{"formula": "Ru₂RhPt", "sg": "No. 99", "xc": "PET-MAD-S 1.6 (machine-learned potential)", "G_Hill [GPa]": 140.4, "aggregate Young's modulus Y (VRH) [GPa]": 356.6, "elastic stiffness constant C11 [GPa]": 493.4, "elastic stiffness constant C12 [GPa]": 107.9, "elastic stiffness constant C13 [GPa]": 181.2, "elastic stiffness constant C33 [GPa]": 395.9}
{"formula": "Sc₂CoGa", "sg": "No. 225", "xc": "MACE-MPA-0 (machine-learned potential)", "remark": "not the ground state", "G_Hill [GPa]": 48.35, "aggregate Young's modulus Y (VRH) [GPa]": 123.9, "elastic stiffness constant C11 [GPa]": 151.4, "elastic stiffness constant C12 [GPa]": 65.82, "elastic stiffness constant C44 [GPa]": 52.44, "Poisson's ratio (Hill)": 0.281}
{"formula": "ScIrGa", "sg": "Pnma", "xc": "PET-MAD-S 1.6 (machine-learned potential)", "G_Hill [GPa]": 38.43, "aggregate Young's modulus Y (VRH) [GPa]": 105.5, "Poisson's ratio (Hill)": 0.372, "aggregate compressional wave velocity V_P [km s⁻¹]": 4.339, "aggregate shear-wave velocity V_S [km s⁻¹]": 1.958, "Debye temperature from elastic constants [K]": 255.9}
{"formula": "LaAl₃S₆", "sg": "No. 146", "xc": "PET-MAD-S 1.6 (machine-learned potential)", "G_Hill [GPa]": 32.60, "aggregate Young's modulus Y (VRH) [GPa]": 85.80, "maximum phonon frequency at Γ (simulation cell) [cm^-1]": 396.1, "Poisson's ratio (Hill)": 0.316, "aggregate compressional wave velocity V_P [km s⁻¹]": 5.883, "aggregate shear-wave velocity V_S [km s⁻¹]": 3.052}
{"formula": "RbSrCl₂Br", "sg": "No. 127", "xc": "DFT (PBEsol)", "G_Hill [GPa]": 9.43, "aggregate Young's modulus Y (VRH) [GPa]": 24.60, "elastic stiffness constant C11 [GPa]": 30.00, "elastic stiffness constant C12 [GPa]": 20.25, "elastic stiffness constant C13 [GPa]": 8.60}
{"formula": "KHBr₂", "sg": "No. 140", "xc": "hybrid DFT (HSE06)", "G_Hill [GPa]": 6.22, "aggregate Young's modulus Y (VRH) [GPa]": 15.82, "elastic stiffness constant C11 [GPa]": 22.77, "elastic stiffness constant C12 [GPa]": 12.78, "elastic stiffness constant C13 [GPa]": 5.22, "elastic stiffness constant C33 [GPa]": 16.38}
{"formula": "Cd₂OS", "sg": "No. 122", "xc": "MACE-MPA-0 (machine-learned potential)", "G_Hill [GPa]": 17.70, "aggregate Young's modulus Y (VRH) [GPa]": 49.02, "elastic stiffness constant C11 [GPa]": 83.77, "elastic stiffness constant C12 [GPa]": 62.67, "elastic stiffness constant C13 [GPa]": 65.99, "elastic stiffness constant C33 [GPa]": 83.27}
{"formula": "Hf6PtSe2", "sg": "P-62m", "xc": "PET-MAD-S 1.6 (machine-learned potential)", "G_Hill [GPa]": 62.46, "aggregate Young's modulus Y (VRH) [GPa]": 162.8, "elastic stiffness constant C11 [GPa]": 207.2, "elastic stiffness constant C12 [GPa]": 91.23, "elastic stiffness constant C13 [GPa]": 107.5, "elastic stiffness constant C33 [GPa]": 213.4}
{"formula": "ordered FeSi₁.₂₅Ge₀.₇₅", "sg": "No. 5", "xc": "DFT (PBEsol)", "G_Hill [GPa]": 67.54, "aggregate Young's modulus Y (VRH) [GPa]": 175.1, "maximum phonon frequency at Γ (simulation cell) [cm^-1]": 486.3, "enthalpy of mixing ΔH_mix from the P42/mnm end members FeGe₂ and FeSi₂ [meV/atom]": 15.09, "Poisson's ratio (Hill)": 0.296, "aggregate compressional wave velocity V_P [km s⁻¹]": 6.605}
{"formula": "BaCa₂PSb", "sg": "No. 99", "xc": "DFT (PBEsol)", "G_Hill [GPa]": 11.31, "aggregate Young's modulus Y (VRH) [GPa]": 29.94, "elastic stiffness constant C11 [GPa]": 61.55, "elastic stiffness constant C12 [GPa]": 13.31, "elastic stiffness constant C13 [GPa]": 23.10, "elastic stiffness constant C33 [GPa]": 27.74}
{"formula": "Ag₆Cu", "sg": "No. 71", "xc": "PET-OMat-S (machine-learned potential)", "G_Hill [GPa]": 19.11, "aggregate Young's modulus Y (VRH) [GPa]": 53.57, "Poisson's ratio (Hill)": 0.401, "aggregate compressional wave velocity V_P [km s⁻¹]": 3.422, "aggregate shear-wave velocity V_S [km s⁻¹]": 1.389, "Debye temperature from elastic constants [K]": 182.0}
{"formula": "TaIrNi₄", "sg": "No. 216", "xc": "SevenNet-l3i5 (machine-learned potential)", "G_Hill [GPa]": 80.01, "aggregate Young's modulus Y (VRH) [GPa]": 218.6, "elastic stiffness constant C11 [GPa]": 349.5, "elastic stiffness constant C12 [GPa]": 234.1, "elastic stiffness constant C44 [GPa]": 99.57, "maximum phonon frequency at Γ (simulation cell) [cm^-1]": 414.4}
{"formula": "RbK₂NbO₄", "sg": "No. 121", "xc": "DFT (PBEsol)", "G_Hill [GPa]": 8.92, "aggregate Young's modulus Y (VRH) [GPa]": 24.41, "elastic stiffness constant C11 [GPa]": 52.36, "elastic stiffness constant C12 [GPa]": 25.35, "elastic stiffness constant C13 [GPa]": 29.27}
{"formula": "TiCr₂MnO₈", "sg": "No. 8", "xc": "PET-OMat-S (machine-learned potential)", "G_Hill [GPa]": 63.21, "aggregate Young's modulus Y (VRH) [GPa]": 166.2, "maximum phonon frequency at Γ (simulation cell) [cm^-1]": 816.7, "enthalpy of mixing ΔH_mix from the Cm end members Cr₃MnO₈ and Ti₃MnO₈ [meV/atom]": -1.555, "Poisson's ratio (Hill)": 0.315, "aggregate compressional wave velocity V_P [km s⁻¹]": 7.676}
{"formula": "Bi₂Sb₄Se₉", "sg": "No. 2", "xc": "PET-OMat-S+D3(BJ) (machine-learned potential)", "G_Hill [GPa]": 19.61, "aggregate Young's modulus Y (VRH) [GPa]": 50.09, "maximum phonon frequency at Γ (simulation cell) [cm^-1]": 199.3, "enthalpy of mixing ΔH_mix from the R3̄m end members Bi₂Se₃ and Sb₂Se₃ [meV/atom]": -2.553, "Poisson's ratio (Hill)": 0.277}
{"formula": "Hf₂TiCu₃Ga₃", "sg": "No. 38", "xc": "PET-OMat-S (machine-learned potential)", "G_Hill [GPa]": 62.73, "aggregate Young's modulus Y (VRH) [GPa]": 160.9, "maximum phonon frequency at Γ (simulation cell) [cm^-1]": 247.6, "enthalpy of mixing ΔH_mix from the P6̄2m end members HfCuGa and TiCuGa [meV/atom]": 2.905, "Poisson's ratio (Hill)": 0.282, "aggregate compressional wave velocity V_P [km s⁻¹]": 4.675}
{"formula": "SrRhGe3", "sg": "I4mm", "xc": "PET-OMat-S (machine-learned potential)", "G_Hill [GPa]": 27.43, "aggregate Young's modulus Y (VRH) [GPa]": 73.61, "elastic stiffness constant C11 [GPa]": 103.9, "elastic stiffness constant C12 [GPa]": 65.28, "elastic stiffness constant C13 [GPa]": 62.26, "elastic stiffness constant C33 [GPa]": 111.8}
{"formula": "MgAs₄", "sg": "No. 14", "xc": "DFT (PBEsol)", "G_Hill [GPa]": 26.66, "aggregate Young's modulus Y (VRH) [GPa]": 67.70, "maximum phonon frequency at Γ (simulation cell) [cm^-1]": 293.1, "Poisson's ratio (Hill)": 0.270, "aggregate compressional wave velocity V_P [km s⁻¹]": 4.255, "aggregate shear-wave velocity V_S [km s⁻¹]": 2.388}
{"formula": "V₅Ga₂Si", "sg": "No. 140", "xc": "PET-MAD-S 1.6 (machine-learned potential)", "G_Hill [GPa]": 101.3, "aggregate Young's modulus Y (VRH) [GPa]": 254.2, "elastic stiffness constant C11 [GPa]": 356.6, "elastic stiffness constant C12 [GPa]": 70.50, "elastic stiffness constant C13 [GPa]": 106.8, "elastic stiffness constant C33 [GPa]": 273.6}
{"formula": "CaY₂O₄", "sg": "No. 227", "xc": "DFT (r2SCAN)", "G_Hill [GPa]": 49.54, "aggregate Young's modulus Y (VRH) [GPa]": 130.7, "elastic stiffness constant C11 [GPa]": 166.9, "elastic stiffness constant C12 [GPa]": 97.13, "elastic stiffness constant C44 [GPa]": 62.67, "Poisson's ratio (Hill)": 0.319}
{"formula": "Ir12SnGe3", "sg": "P-42m", "xc": "PET-OMat-S (machine-learned potential)", "G_Hill [GPa]": 96.42, "aggregate Young's modulus Y (VRH) [GPa]": 258.1, "maximum phonon frequency at Γ (simulation cell) [cm^-1]": 276.2, "enthalpy of mixing ΔH_mix from the I4/mcm end members Ir₃Ge and Ir₃Sn [meV/atom]": 19.19, "Poisson's ratio (Hill)": 0.338, "aggregate compressional wave velocity V_P [km s⁻¹]": 4.639}
{"formula": "Ag₂SbF₈", "sg": "No. 12", "xc": "SevenNet-l3i5 (machine-learned potential)", "G_Hill [GPa]": 5.19, "aggregate Young's modulus Y (VRH) [GPa]": 14.53, "Poisson's ratio (Hill)": 0.401, "aggregate compressional wave velocity V_P [km s⁻¹]": 2.653, "aggregate shear-wave velocity V_S [km s⁻¹]": 1.079, "Debye temperature from elastic constants [K]": 142.6}
{"formula": "Co₅Ni₄CuAg₂", "sg": "No. 8", "xc": "MACE-MPA-0 (machine-learned potential)", "G_Hill [GPa]": 52.51, "aggregate Young's modulus Y (VRH) [GPa]": 141.7, "maximum phonon frequency at Γ (simulation cell) [cm^-1]": 266.7, "Poisson's ratio (Hill)": 0.350, "aggregate compressional wave velocity V_P [km s⁻¹]": 4.989, "aggregate shear-wave velocity V_S [km s⁻¹]": 2.399}
{"formula": "PdPtSn₂S₈", "sg": "No. 2", "xc": "DFT-LDA", "G_Hill [GPa]": 32.93, "aggregate Young's modulus Y (VRH) [GPa]": 83.84, "Poisson's ratio (Hill)": 0.273}
{"formula": "TiNb₂Co₈Al", "sg": "No. 42", "xc": "SevenNet-0 (machine-learned potential)", "G_Hill [GPa]": 53.62, "aggregate Young's modulus Y (VRH) [GPa]": 147.0, "maximum phonon frequency at Γ (simulation cell) [cm^-1]": 319.9, "enthalpy of mixing ΔH_mix from the Pmmm end members Ti₃Co₈Al and Nb₃Co₈Al [meV/atom]": 3.875, "Poisson's ratio (Hill)": 0.371, "aggregate compressional wave velocity V_P [km s⁻¹]": 5.638}
{"formula": "Mn₃Co₅Ni₂", "sg": "No. 99", "xc": "MEAM (force field)", "remark": "not the ground state", "G_Hill [GPa]": 69.40, "aggregate Young's modulus Y (VRH) [GPa]": 184.4, "elastic stiffness constant C11 [GPa]": 293.0, "elastic stiffness constant C12 [GPa]": 102.0, "elastic stiffness constant C13 [GPa]": 146.0, "elastic stiffness constant C33 [GPa]": 240.7}
{"formula": "SrPtO₃", "sg": "No. 63", "xc": "DFT (PBEsol)", "G_Hill [GPa]": 73.17, "aggregate Young's modulus Y (VRH) [GPa]": 190.5, "Poisson's ratio (Hill)": 0.302, "aggregate compressional wave velocity V_P [km s⁻¹]": 5.368, "aggregate shear-wave velocity V_S [km s⁻¹]": 2.859}
{"formula": "trirutile zinc tantalate", "xc": "DFT (PBEsol)", "G_Hill [GPa]": 84.75, "aggregate Young's modulus Y (VRH) [GPa]": 222.8, "elastic stiffness constant C11 [GPa]": 251.5, "elastic stiffness constant C12 [GPa]": 166.2}
{"formula": "TaVCuPtPd12", "sg": "Immm", "xc": "PET-OMAD-S (machine-learned potential)", "G_Hill [GPa]": 77.26, "aggregate Young's modulus Y (VRH) [GPa]": 205.9, "maximum phonon frequency at Γ (simulation cell) [cm^-1]": 223.0, "enthalpy of mixing ΔH_mix from the I4/mmm end members V₂CuPtPd₁₂ and Ta₂CuPtPd₁₂ [meV/atom]": 1.670, "Poisson's ratio (Hill)": 0.333, "aggregate compressional wave velocity V_P [km s⁻¹]": 4.910}
{"formula": "La3Sb2S", "sg": "P-3m1", "xc": "PET-OMat-S (machine-learned potential)", "G_Hill [GPa]": 30.93, "aggregate Young's modulus Y (VRH) [GPa]": 78.81, "elastic stiffness constant C11 [GPa]": 97.21, "elastic stiffness constant C12 [GPa]": 33.70, "elastic stiffness constant C13 [GPa]": 44.93, "elastic stiffness constant C33 [GPa]": 82.04}
{"formula": "ordered ScZr₀.₅Ti₁.₅MnP₂", "sg": "No. 8", "xc": "SevenNet-l3i5 (machine-learned potential)", "G_Hill [GPa]": 55.29, "aggregate Young's modulus Y (VRH) [GPa]": 144.6, "maximum phonon frequency at Γ (simulation cell) [cm^-1]": 407.2, "enthalpy of mixing ΔH_mix from the Pmm2 end members Sc₂Zr₃Ti₃P₄ and Sc₂Ti₃Mn₃P₄ [meV/atom]": 20.17, "Poisson's ratio (Hill)": 0.307, "aggregate compressional wave velocity V_P [km s⁻¹]": 6.273}
{"formula": "Nb₂V₂B₃", "sg": "No. 12", "xc": "PET-OMAD-S (machine-learned potential)", "G_Hill [GPa]": 114.5, "aggregate Young's modulus Y (VRH) [GPa]": 282.1, "Poisson's ratio (Hill)": 0.232, "aggregate compressional wave velocity V_P [km s⁻¹]": 7.249, "aggregate shear-wave velocity V_S [km s⁻¹]": 4.284, "Debye temperature from elastic constants [K]": 614.3}